Simulation summary

formula; symmetry; case; method; result; expt.
Cu2ZnSnSe4; Fmm2; -; DFT (PBE); "density 5.427 g/cm^3; average nearest-neighbor distance 2.466 angstrom"; Cu2ZnSnSe4 (tetragonal, I-4): density = 5.657 g/cm³ (single crystal, grown by chemical transport, X-ray density)
Sb3As; R-3m; +3% biaxial strain parallel to (0001), zero out-of-plane strain; PET-OMAD-S (machine-learned potential); minimum optical phonon frequency ω_min at the Γ point (imaginary modes negative) 54.01 cm⁻¹; -